Relaxed structures from a DFT study of interstitial H in SiC (F-43m)

They can include metastable forms and reference structures, such as a clean host or a free molecule. Learned potentials proposed many of the starting structures, and made any amorphous part.

A periodic cell (C108HSi108, charge -1), relaxed in HSE06:
217
Lattice="0 13.0701 0 -13.0701 0 0 0 0 13.0701" pbc="T T T"
Si -13.059 0.001 -0.001
Si -8.712 0 0
Si -10.893 2.179 0
Si -6.546 2.178 -0.001
Si -0.008 4.349 0.002
Si -8.714 4.359 -0.001
Si -4.356 4.367 -0.001
Si -10.893 6.534 0
Si -6.537 6.536 -0.001
Si -2.178 6.534 0
Si -13.068 8.713 -0.001
Si -8.712 8.715 0
Si -4.357 8.715 0
Si -10.891 10.89 -0.001
Si -6.527 10.9 0.002
Si -2.179 10.881 -0.001
C -11.975 1.089 1.095
C -7.63 1.09 1.095
C -3.268 1.089 1.143
C -9.802 3.269 1.09
C -5.446 3.268 1.089
C -1.1 3.257 1.079
C -11.982 5.445 1.089
C -7.625 5.447 1.09
C -3.268 5.452 1.095
C -9.803 7.624 1.09
C -5.447 7.624 1.09
C -1.088 7.624 1.09
C -11.98 9.801 1.09
C -7.623 9.803 1.088
C -3.267 9.797 1.095
C -9.803 11.98 1.09
C -5.435 11.991 1.079
C -1.089 11.981 1.089
Si -10.891 0.001 2.18
Si -2.179 0.001 2.189
Si -8.714 2.177 2.18
Si -4.356 2.178 2.189
Si -0.008 2.181 2.17
Si -2.176 4.349 2.17
Si -10.894 4.356 2.178
Si -6.534 4.355 2.177
Si -8.713 6.535 2.178
Si -4.356 6.536 2.18
Si -0.001 6.533 2.178
Si -10.892 8.713 2.178
Si -6.534 8.716 2.178
Si -2.179 8.713 2.18
Si -8.711 10.892 2.178
Si -4.359 10.9 2.17
Si -0.002 10.893 2.177
Si -6.527 13.068 2.17
C -9.803 1.089 3.27
C -5.452 1.09 3.273
C -1.083 1.089 3.273
C -11.982 3.267 3.267
C -7.625 3.269 3.268
C -3.268 3.274 3.273
C -9.803 5.446 3.268
C -5.447 5.447 3.269
C -1.09 5.445 3.267
C -11.981 7.624 3.268
C -7.625 7.625 3.268
C -3.268 7.624 3.27
C -9.802 9.802 3.268
C -5.445 9.803 3.267
C -1.088 9.801 3.269
C -11.98 11.98 3.269
C -7.623 11.981 3.267
C -3.267 11.975 3.273
Si -13.068 0.001 4.357
Si -8.712 0 4.355
Si -4.357 0 4.355
Si -10.893 2.178 4.355
Si -6.537 2.177 4.357
Si -2.178 2.179 4.355
Si -8.713 4.357 4.357
Si -4.356 4.359 4.357
Si -0.001 4.356 4.354
Si -10.892 6.535 4.356
Si -6.535 6.535 4.357
Si -2.178 6.534 4.355
Si -8.713 8.714 4.356
Si -4.357 8.715 4.355
Si 0 8.713 4.357
Si -10.892 10.892 4.357
Si -6.534 10.892 4.354
Si -2.179 10.89 4.357
C -11.978 1.089 5.446
C -7.627 1.089 5.446
C -3.268 1.089 5.446
C -9.803 3.268 5.446
C -5.447 3.269 5.446
C -1.088 3.269 5.446
C -11.981 5.446 5.445
C -7.625 5.446 5.446
C -3.268 5.449 5.446
C -9.803 7.624 5.446
C -5.446 7.624 5.446
C -1.089 7.624 5.446
C -11.981 9.802 5.446
C -7.625 9.802 5.445
C -3.268 9.8 5.446
C -9.803 11.98 5.446
C -5.447 11.98 5.446
C -1.088 11.98 5.446
Si -10.893 0 6.536
Si -6.537 0.001 6.534
Si -2.178 0 6.536
Si -13.068 2.177 6.534
Si -8.712 2.178 6.536
Si -4.357 2.179 6.536
Si -10.892 4.357 6.535
Si -6.535 4.356 6.537
Si -2.179 4.359 6.534
Si -8.713 6.535 6.535
Si -4.357 6.534 6.536
Si 0 6.535 6.535
Si -10.892 8.714 6.535
Si -6.535 8.713 6.535
Si -2.178 8.714 6.536
Si -8.713 10.892 6.535
Si -4.356 10.89 6.534
Si -0.001 10.892 6.537
C -9.803 1.089 7.621
C -5.452 1.089 7.618
C -1.083 1.09 7.618
C -11.98 3.269 7.623
C -7.623 3.267 7.625
C -3.267 3.273 7.618
C -9.802 5.446 7.624
C -5.445 5.445 7.625
C -1.088 5.447 7.623
C -11.981 7.625 7.624
C -7.625 7.624 7.624
C -3.268 7.624 7.621
C -9.803 9.802 7.624
C -5.447 9.801 7.623
C -1.09 9.803 7.625
C -11.982 11.981 7.625
C -7.625 11.98 7.623
C -3.268 11.975 7.618
Si -8.714 0.001 8.711
Si -4.356 0.001 8.703
Si -10.891 2.177 8.711
Si -6.527 2.181 8.721
Si -2.179 2.178 8.703
Si -4.359 4.349 8.721
Si -8.711 4.356 8.714
Si -0.002 4.355 8.715
Si -10.892 6.535 8.713
Si -6.535 6.533 8.714
Si -2.179 6.536 8.711
Si -8.713 8.713 8.713
Si -4.356 8.713 8.711
Si -0.001 8.716 8.714
Si -10.894 10.892 8.714
Si -6.534 10.893 8.715
Si -2.176 10.9 8.721
Si -0.008 13.068 8.721
C -3.268 1.089 9.748
C -11.975 1.09 9.796
C -7.63 1.089 9.796
C -9.803 3.269 9.801
C -5.435 3.257 9.813
C -1.089 3.268 9.802
C -11.98 5.447 9.801
C -7.623 5.445 9.803
C -3.267 5.452 9.796
C -9.803 7.624 9.802
C -5.447 7.624 9.801
C -1.088 7.624 9.801
C -11.982 9.803 9.803
C -7.625 9.801 9.801
C -3.268 9.797 9.796
C -9.802 11.98 9.801
C -5.446 11.981 9.802
C -1.1 11.991 9.813
Si -10.893 0 10.891
Si -6.546 0.001 10.892
Si -2.22 0.042 10.933
Si -4.315 2.137 10.933
Si -13.06 2.178 10.892
Si -8.712 2.179 10.891
Si -6.527 4.349 10.889
Si -10.891 4.359 10.892
Si -2.179 4.367 10.892
Si -13.068 6.536 10.892
Si -8.712 6.534 10.891
Si -4.357 6.534 10.891
Si -10.893 8.714 10.891
Si -6.537 8.713 10.892
Si -2.178 8.715 10.891
Si -8.714 10.89 10.892
Si -4.356 10.881 10.892
Si -0.008 10.9 10.889
C -9.803 1.089 11.981
C -5.5 1.089 11.981
H -3.268 1.089 11.981
C -1.035 1.089 11.981
C -11.975 3.274 11.98
C -7.63 3.274 11.981
C -3.268 3.322 11.981
C -9.803 5.449 11.981
C -5.452 5.452 11.981
C -1.083 5.452 11.98
C -11.978 7.624 11.981
C -7.627 7.624 11.981
C -3.268 7.624 11.981
C -9.803 9.8 11.981
C -5.452 9.797 11.98
C -1.083 9.797 11.981
C -3.268 11.927 11.981
C -11.975 11.975 11.981
C -7.63 11.975 11.98
Si -4.315 0.042 13.028
Si -2.22 2.137 13.028

A periodic cell (C108HSi108, net moment 1 μB), relaxed in HSE06:
217
Lattice="0 13.0701 0 -13.0701 0 0 0 0 13.0701" pbc="T T T"
Si 0 -0.001 0
Si -10.889 2.178 0.002
Si -2.176 2.178 0
Si -13.065 4.359 0.006
Si -8.713 4.357 0
Si -4.357 4.359 0
Si -10.889 6.536 0.002
Si -6.536 6.535 0
Si -2.176 6.54 0.006
Si -13.069 8.716 0.002
Si -8.714 8.713 -0.001
Si -4.357 8.716 0.002
Si -10.892 10.891 -0.001
Si -2.178 10.892 0
C -11.982 1.089 1.088
C -7.631 1.087 1.081
C -3.266 1.088 1.086
C -9.806 3.268 1.086
C -5.447 3.269 1.086
C -1.088 3.268 1.09
C -11.978 5.448 1.093
C -7.624 5.446 1.088
C -3.267 5.447 1.09
C -9.802 7.624 1.09
C -5.446 7.623 1.088
C -1.087 7.627 1.093
C -11.981 9.803 1.09
C -7.626 9.8 1.086
C -3.267 9.799 1.086
C -9.805 11.979 1.086
C -5.448 11.974 1.081
C -1.089 11.981 1.088
Si -8.725 2.175 2.167
Si -4.361 2.174 2.168
Si -0.001 2.177 2.177
Si -10.891 4.357 2.179
Si -6.537 4.356 2.175
Si -2.178 4.357 2.177
Si -8.714 6.534 2.178
Si -4.358 6.534 2.177
Si 0.001 6.536 2.18
Si -10.892 8.713 2.178
Si -6.537 8.709 2.175
Si -2.178 8.714 2.179
Si -8.717 10.888 2.174
Si -4.36 10.88 2.167
Si -0.001 10.891 2.178
Si -10.896 13.068 2.175
Si -6.543 13.062 2.161
Si -2.179 13.068 2.175
C -5.455 1.08 3.239
C -7.643 3.266 3.248
C -3.269 11.962 3.248
C -9.81 1.087 3.26
C -1.091 1.09 3.267
C -11.982 3.268 3.268
C -3.271 3.264 3.266
C -9.803 5.446 3.267
C -5.445 5.444 3.267
C -1.089 5.446 3.267
C -11.981 7.624 3.268
C -7.624 7.621 3.267
C -3.267 7.623 3.268
C -9.805 9.8 3.266
C -5.448 9.795 3.26
C -1.089 9.802 3.267
C -11.984 11.981 3.267
C -7.629 11.976 3.262
Si -6.572 2.156 4.32
Si -6.543 10.875 4.348
Si -4.379 13.033 4.32
Si -8.73 13.062 4.348
Si -0.003 0.001 4.357
Si -10.893 2.177 4.356
Si -2.177 2.182 4.353
Si -8.716 4.356 4.355
Si -4.352 4.358 4.353
Si 0.001 4.359 4.356
Si -10.891 6.535 4.356
Si -6.534 6.532 4.357
Si -2.176 6.536 4.356
Si -8.717 8.709 4.354
Si -4.358 8.712 4.356
Si 0 8.714 4.356
Si -10.896 10.888 4.354
Si -2.179 10.889 4.355
C -3.251 1.044 5.401
C -11.984 1.09 5.447
C -7.652 1.08 5.436
C -9.806 3.269 5.444
C -5.491 3.284 5.401
C -11.98 5.448 5.446
C -7.624 5.444 5.446
C -9.804 7.623 5.445
C -5.444 7.621 5.447
C -1.087 7.625 5.446
C -11.982 9.801 5.445
C -7.631 9.795 5.443
C -3.266 9.799 5.444
C -9.81 11.974 5.443
C -5.455 11.953 5.436
C -1.091 11.981 5.446
C -1.093 3.272 5.452
C -3.263 5.442 5.452
Si -4.724 1.811 6.167
Si -10.893 -0.001 6.534
Si -8.723 2.174 6.531
Si -0.001 2.181 6.537
Si -10.891 4.359 6.535
Si -6.538 4.358 6.539
Si -2.123 4.412 6.543
Si -8.714 6.534 6.534
Si -4.354 6.534 6.537
Si -13.052 6.553 6.538
Si -10.889 8.716 6.534
Si -6.536 8.712 6.534
Si -2.176 8.714 6.535
Si -8.725 10.88 6.531
Si -4.361 10.882 6.531
Si -0.001 10.891 6.534
Si -6.572 13.033 6.513
Si -2.177 13.067 6.539
H -3.728 2.806 7.165
C -5.491 1.044 7.641
C -9.805 1.088 7.625
C -1.093 1.096 7.629
C -11.98 3.27 7.627
C -7.625 3.264 7.62
C -9.802 5.447 7.625
C -5.439 5.442 7.629
C -1.054 5.481 7.638
C -11.97 7.635 7.627
C -7.624 7.623 7.624
C -3.264 7.625 7.627
C -9.806 9.799 7.625
C -5.447 9.8 7.625
C -1.088 9.803 7.625
C -11.982 11.981 7.624
C -7.643 11.962 7.623
C -3.271 11.98 7.62
C -3.104 3.43 7.787
Si 0.001 0 8.715
Si -10.891 2.178 8.715
Si -6.538 2.182 8.714
Si -13.053 4.368 8.724
Si -8.714 4.357 8.713
Si -10.886 6.54 8.716
Si -6.535 6.536 8.715
Si -2.167 6.551 8.724
Si -13.065 8.719 8.716
Si -8.713 8.714 8.713
Si -4.357 8.714 8.715
Si -10.891 10.892 8.713
Si -6.537 10.889 8.712
Si -2.178 10.891 8.713
Si -8.716 13.068 8.712
Si -4.352 13.067 8.714
Si -2.123 2.187 8.768
Si -4.348 4.412 8.768
C -11.98 1.09 9.805
C -7.624 1.09 9.8
C -3.263 1.096 9.798
C -9.802 3.268 9.803
C -5.439 3.272 9.798
C -1.054 3.281 9.838
C -7.624 5.446 9.802
C -11.97 5.454 9.811
C -3.254 5.481 9.838
C -9.799 7.627 9.805
C -5.445 7.625 9.805
C -1.081 7.635 9.811
C -11.978 9.806 9.805
C -7.624 9.802 9.803
C -3.267 9.803 9.803
C -9.803 11.981 9.803
C -5.445 11.981 9.8
C -1.089 11.981 9.802
Si -10.891 -0.001 10.891
Si -6.534 0.001 10.888
Si -2.176 0 10.892
Si -13.052 2.181 10.909
Si -8.714 2.177 10.891
Si -4.354 2.181 10.891
Si -10.886 4.359 10.897
Si -6.535 4.359 10.892
Si -2.167 4.368 10.908
Si -13.064 6.541 10.897
Si -8.712 6.536 10.893
Si -4.354 6.553 10.909
Si -10.889 8.716 10.893
Si -6.536 8.714 10.891
Si -2.176 8.719 10.897
Si -8.714 10.891 10.89
Si -4.358 10.891 10.891
Si 0.001 10.893 10.893
C -9.804 1.089 11.979
C -5.444 1.09 11.978
C -1.087 1.09 11.982
C -11.97 3.271 11.991
C -7.624 3.268 11.979
C -3.264 3.27 11.981
C -9.799 5.448 11.983
C -5.445 5.448 11.982
C -1.081 5.454 11.991
C -11.977 7.628 11.985
C -7.623 7.624 11.981
C -3.264 7.635 11.991
C -9.802 9.803 11.981
C -5.446 9.801 11.979
C -1.087 9.806 11.983
C -11.981 11.982 11.981
C -7.624 11.981 11.977
C -3.267 11.981 11.979
Si -4.358 -0.001 13.068
Si -6.536 2.177 13.068
Si -6.537 10.888 13.065
Si -8.717 13.068 13.065

A periodic cell (C108HSi108, charge +1), relaxed in HSE06:
217
Lattice="0 13.0701 0 -13.0701 0 0 0 0 13.0701" pbc="T T T"
Si -8.715 -0.001 0
Si -4.357 -0.001 0.001
Si -6.537 2.177 0.002
Si -2.178 2.178 0.001
Si -13.068 4.358 0.001
Si -8.715 4.358 0.004
Si -4.358 4.358 0.003
Si -10.89 6.537 0
Si -6.537 6.538 0.004
Si -2.177 6.537 0.002
Si -8.714 8.715 0.001
Si -4.357 8.716 0.002
Si 0.001 8.716 -0.001
Si -10.892 10.892 -0.001
Si -6.536 10.891 0
C -11.982 1.089 1.087
C -7.625 1.088 1.088
C -3.267 1.088 1.088
C -9.804 3.267 1.088
C -5.445 3.267 1.09
C -1.088 3.267 1.088
C -11.979 5.446 1.088
C -7.623 5.446 1.091
C -3.266 5.446 1.09
C -9.801 7.624 1.09
C -5.445 7.624 1.091
C -1.088 7.626 1.088
C -11.981 9.803 1.088
C -7.624 9.802 1.09
C -3.267 9.805 1.087
C -9.803 11.981 1.088
C -5.445 11.98 1.088
C -1.089 11.983 1.087
Si -10.892 -0.001 2.176
Si -13.069 2.177 2.175
Si -8.715 2.177 2.176
Si -4.357 2.175 2.175
Si -10.888 4.358 2.175
Si -6.535 4.356 2.178
Si -2.175 4.357 2.174
Si -13.066 6.539 2.174
Si -8.712 6.536 2.179
Si -4.355 6.535 2.178
Si -10.89 8.715 2.177
Si -6.535 8.713 2.179
Si -2.176 8.716 2.175
Si -8.714 10.891 2.177
Si -4.357 10.889 2.176
Si 0.001 10.893 2.176
Si -6.537 13.067 2.175
Si -2.178 13.068 2.176
C -9.802 1.088 3.265
C -5.446 1.087 3.266
C -1.088 1.088 3.268
C -11.976 3.265 3.263
C -7.624 3.267 3.267
C -3.264 3.265 3.265
C -9.8 5.446 3.267
C -5.442 5.443 3.272
C -1.086 5.446 3.265
C -11.979 7.625 3.266
C -7.621 7.622 3.269
C -3.266 7.625 3.266
C -9.801 9.802 3.267
C -5.445 9.801 3.268
C -1.088 9.803 3.266
C -11.98 11.981 3.266
C -7.624 11.979 3.266
C -3.266 11.978 3.264
Si -6.542 2.172 4.349
Si -2.179 2.173 4.347
Si -4.352 4.35 4.345
Si -13.051 4.363 4.34
Si -2.169 6.546 4.346
Si -4.362 13.057 4.345
Si -10.887 2.177 4.354
Si -8.713 4.356 4.356
Si -10.886 6.538 4.353
Si -6.534 6.534 4.358
Si -13.066 8.717 4.353
Si -8.712 8.713 4.355
Si -4.355 8.714 4.356
Si -10.89 10.891 4.354
Si -6.537 10.888 4.354
Si -2.177 10.89 4.354
Si -13.067 13.067 4.354
Si -8.715 13.067 4.353
C -11.977 1.086 5.443
C -7.626 1.087 5.445
C -3.266 1.077 5.44
C -9.801 3.267 5.445
C -1.07 3.258 5.434
C -11.977 5.448 5.444
C -7.621 5.443 5.448
C -9.8 7.624 5.446
C -5.442 7.62 5.448
C -1.086 7.626 5.445
C -11.979 9.803 5.445
C -7.623 9.8 5.446
C -3.266 9.802 5.446
C -9.802 11.979 5.445
C -5.448 11.977 5.445
C -1.087 11.98 5.445
C -5.443 3.258 5.45
C -3.252 5.44 5.451
Si -4.407 2.091 6.504
Si -13.051 2.174 6.532
Si -8.716 2.175 6.534
Si -10.885 4.358 6.533
Si -6.544 4.352 6.54
Si -2.055 4.413 6.481
Si -8.713 6.536 6.535
Si -4.352 6.546 6.542
Si -13.051 6.552 6.529
Si -10.888 8.716 6.534
Si -6.535 8.713 6.536
Si -2.175 8.717 6.534
Si -13.068 10.891 6.534
Si -8.716 10.888 6.534
Si -4.358 10.888 6.533
Si -10.888 13.067 6.534
Si -6.551 13.053 6.53
Si -2.178 13.058 6.531
H -3.791 3.99 6.882
C -9.802 1.088 7.624
C -5.464 1.069 7.631
C -1.097 1.101 7.613
C -11.976 3.268 7.623
C -7.626 3.265 7.627
C -3.323 3.287 7.606
C -9.801 5.446 7.625
C -5.443 5.442 7.633
C -1.069 5.458 7.634
C -11.975 7.629 7.626
C -7.624 7.625 7.624
C -3.264 7.626 7.627
C -9.804 9.804 7.625
C -5.445 9.802 7.625
C -1.088 9.803 7.624
C -11.984 11.985 7.622
C -7.629 11.975 7.626
C -3.268 11.979 7.623
Si 0.001 0.001 8.714
Si -10.887 2.177 8.714
Si -6.548 2.174 8.718
Si -2.153 2.172 8.718
Si -13.051 4.36 8.718
Si -8.716 4.358 8.716
Si -10.887 6.538 8.715
Si -6.542 6.543 8.719
Si -2.179 6.545 8.719
Si -13.069 8.716 8.714
Si -8.714 8.716 8.715
Si -4.357 8.717 8.717
Si -10.893 10.893 8.714
Si -6.537 10.889 8.714
Si -2.178 10.89 8.713
Si -8.716 13.067 8.715
Si -4.361 13.059 8.713
Si -4.406 4.388 8.798
C -11.984 1.092 9.799
C -7.627 1.086 9.805
C -3.274 1.11 9.781
C -9.802 3.267 9.804
C -5.463 3.261 9.822
C -1.098 3.278 9.789
C -11.977 5.448 9.805
C -7.626 5.447 9.805
C -3.266 5.452 9.815
C -9.802 7.626 9.804
C -5.446 7.626 9.804
C -1.088 7.624 9.804
C -11.982 9.804 9.802
C -7.625 9.803 9.804
C -3.267 9.803 9.803
C -9.805 11.981 9.803
C -5.446 11.98 9.804
C -1.092 11.986 9.798
Si -10.893 0 10.892
Si -2.177 0.005 10.886
Si -8.716 2.177 10.895
Si -4.361 2.179 10.902
Si 0 2.178 10.89
Si -10.888 4.358 10.894
Si -6.55 4.361 10.908
Si -2.178 4.36 10.903
Si -13.067 6.537 10.894
Si -8.715 6.538 10.895
Si -4.362 6.546 10.905
Si -10.892 8.716 10.893
Si -6.537 8.716 10.895
Si -2.178 8.716 10.894
Si -8.715 10.892 10.893
Si -4.357 10.891 10.893
Si 0 10.894 10.891
Si -6.537 13.068 10.894
C -9.805 1.089 11.98
C -5.446 1.088 11.982
C -1.092 1.093 11.976
C -11.984 3.269 11.977
C -7.629 3.266 11.987
C -3.268 3.268 11.982
C -9.802 5.447 11.983
C -5.448 5.447 11.984
C -1.088 5.447 11.982
C -11.98 7.626 11.981
C -7.624 7.625 11.982
C -3.266 7.627 11.984
C -9.803 9.803 11.981
C -5.445 9.803 11.982
C -1.089 9.805 11.979
C -11.983 11.982 11.979
C -7.625 11.98 11.981
C -3.268 11.988 11.974
Si 0 0 13.068
Si -10.893 2.178 13.069
Si -2.178 10.895 13.067

A periodic cell (C108HSi108, charge -1), relaxed in HSE06:
217
Lattice="0 13.0701 0 -13.0701 0 0 0 0 13.0701" pbc="T T T"
Si -4.359 0 0
Si -0.001 0 0.001
Si -10.888 2.177 0.003
Si -6.534 2.176 0
Si -2.175 2.177 0.001
Si -13.065 4.359 0.006
Si -8.712 4.356 0.001
Si -4.357 4.359 0.001
Si -10.888 6.535 0.002
Si -6.535 6.533 0.001
Si -2.176 6.539 0.006
Si -4.357 8.717 0.003
Si 0.001 8.716 0.002
Si -2.178 10.893 0.001
C -11.982 1.089 1.086
C -7.633 1.086 1.079
C -3.264 1.088 1.084
C -9.805 3.268 1.085
C -5.446 3.271 1.084
C -1.088 3.269 1.089
C -11.978 5.448 1.092
C -7.624 5.445 1.088
C -3.266 5.447 1.089
C -9.801 7.624 1.089
C -5.446 7.622 1.086
C -1.087 7.627 1.092
C -11.981 9.803 1.089
C -7.626 9.8 1.085
C -3.267 9.799 1.085
C -9.805 11.978 1.085
C -5.448 11.971 1.079
C -1.089 11.981 1.088
Si -8.722 2.174 2.168
Si -4.363 2.172 2.166
Si -0.002 2.176 2.177
Si -10.889 4.356 2.178
Si -6.537 4.352 2.178
Si -2.179 4.355 2.179
Si -8.713 6.532 2.177
Si -4.359 6.533 2.177
Si 0.001 6.535 2.179
Si -10.892 8.713 2.177
Si -6.536 8.709 2.173
Si -2.178 8.715 2.178
Si -8.716 10.889 2.174
Si -4.36 10.883 2.168
Si -0.003 10.892 2.177
Si -10.895 13.068 2.173
Si -6.54 13.064 2.157
Si -2.183 13.068 2.178
C -5.455 1.079 3.222
C -9.812 1.086 3.257
C -1.089 1.09 3.264
C -11.982 3.268 3.267
C -7.639 3.26 3.251
C -3.271 3.263 3.267
C -9.802 5.445 3.266
C -5.444 5.445 3.264
C -1.089 5.446 3.266
C -11.98 7.624 3.268
C -7.624 7.62 3.266
C -3.267 7.623 3.267
C -9.805 9.8 3.264
C -5.448 9.793 3.257
C -1.089 9.803 3.266
C -11.984 11.98 3.266
C -7.629 11.976 3.262
C -3.274 11.966 3.251
Si -6.552 2.141 4.338
Si -6.54 10.871 4.35
Si -8.733 13.064 4.35
Si -4.393 13.052 4.338
Si -0.006 0.002 4.358
Si -10.89 2.176 4.356
Si -2.176 2.178 4.358
Si -8.712 4.352 4.354
Si -4.356 4.358 4.358
Si 0 4.359 4.357
Si -10.889 6.533 4.355
Si -6.532 6.529 4.358
Si -2.175 6.534 4.357
Si -8.717 8.709 4.354
Si -4.359 8.714 4.356
Si -0.001 8.715 4.355
Si -10.895 10.887 4.354
Si -2.183 10.892 4.354
C -3.235 1.045 5.401
C -11.983 1.09 5.446
C -7.668 1.079 5.435
C -9.806 3.271 5.444
C -5.49 3.3 5.401
C -11.979 5.449 5.446
C -7.626 5.445 5.446
C -9.804 7.622 5.445
C -5.444 7.621 5.446
C -1.086 7.625 5.446
C -11.982 9.8 5.445
C -7.633 9.793 5.442
C -3.264 9.798 5.444
C -5.455 11.936 5.435
C -9.812 11.971 5.442
C -1.089 11.978 5.446
C -1.091 3.275 5.451
C -3.259 5.444 5.451
Si -4.771 1.763 6.119
Si -10.89 0 6.532
Si -2.176 0.002 6.534
Si -8.725 2.172 6.527
Si -0.004 2.18 6.536
Si -10.89 4.359 6.533
Si -6.532 4.358 6.534
Si -2.126 4.408 6.544
Si -8.714 6.533 6.532
Si -4.354 6.531 6.536
Si -13.054 6.551 6.537
Si -10.888 8.717 6.533
Si -6.534 8.714 6.532
Si -2.175 8.715 6.533
Si -8.722 10.883 6.53
Si -4.363 10.88 6.527
Si -0.002 10.891 6.532
Si -6.552 13.052 6.497
H -3.734 2.801 7.156
C -9.806 1.088 7.627
C -1.091 1.096 7.631
C -11.979 3.271 7.626
C -7.623 3.263 7.619
C -9.801 5.447 7.625
C -5.439 5.444 7.631
C -1.054 5.481 7.637
C -11.97 7.634 7.626
C -7.623 7.623 7.623
C -3.264 7.625 7.626
C -9.806 9.799 7.624
C -5.446 9.798 7.627
C -1.088 9.803 7.625
C -11.982 11.981 7.623
C -7.639 11.966 7.616
C -3.271 11.981 7.619
C -5.49 1.045 7.655
C -3.111 3.424 7.78
Si -4.356 0.002 8.714
Si 0 0.001 8.715
Si -10.89 2.177 8.715
Si -6.532 2.178 8.714
Si -13.055 4.368 8.723
Si -8.711 4.355 8.711
Si -10.884 6.539 8.715
Si -6.533 6.534 8.715
Si -2.167 6.55 8.723
Si -13.065 8.72 8.715
Si -8.712 8.715 8.712
Si -4.357 8.715 8.715
Si -10.889 10.893 8.712
Si -6.537 10.892 8.708
Si -2.179 10.893 8.711
Si -8.712 13.068 8.708
Si -2.126 2.188 8.764
Si -4.346 4.408 8.764
C -11.979 1.09 9.805
C -7.626 1.09 9.801
C -3.259 1.096 9.799
C -9.801 3.269 9.802
C -5.439 3.275 9.799
C -1.054 3.282 9.837
C -7.624 5.446 9.802
C -11.97 5.454 9.81
C -3.253 5.481 9.837
C -9.798 7.627 9.804
C -5.445 7.625 9.805
C -1.08 7.635 9.81
C -11.978 9.806 9.804
C -7.624 9.803 9.801
C -3.266 9.803 9.802
C -9.802 11.981 9.801
C -5.444 11.978 9.801
C -1.089 11.98 9.802
Si -10.889 0 10.889
Si -6.532 0.002 10.884
Si -2.175 0.001 10.89
Si -13.054 2.181 10.907
Si -8.714 2.176 10.889
Si -4.354 2.18 10.887
Si -10.884 4.359 10.895
Si -6.533 4.359 10.89
Si -2.167 4.368 10.906
Si -13.064 6.54 10.896
Si -8.711 6.535 10.891
Si -4.354 6.551 10.907
Si -10.888 8.716 10.891
Si -6.535 8.715 10.889
Si -2.176 8.72 10.895
Si -8.713 10.892 10.888
Si -4.359 10.891 10.889
Si 0.001 10.894 10.891
C -9.804 1.089 11.978
C -5.444 1.09 11.977
C -1.086 1.09 11.981
C -11.97 3.271 11.99
C -7.623 3.268 11.978
C -3.264 3.271 11.981
C -9.798 5.448 11.983
C -5.445 5.449 11.981
C -1.08 5.454 11.991
C -11.977 7.628 11.984
C -7.623 7.624 11.98
C -3.264 7.634 11.99
C -9.801 9.803 11.98
C -5.446 9.8 11.978
C -1.087 9.806 11.983
C -11.98 11.982 11.98
C -7.624 11.98 11.976
C -3.267 11.981 11.978
Si -8.713 8.713 13.069
Si -10.892 10.891 13.069
Si -6.536 10.887 13.065
Si -8.717 13.068 13.065
